Calculated properties

According to rev-vdW-DF2, the MeOH adsorbate on a clean TiN(100) surface (0.86 intact molecules per nm²) (remark: the program warned about an electronic state) has a shortest bond from adsorbate O to surface Ti of 2.27 Å.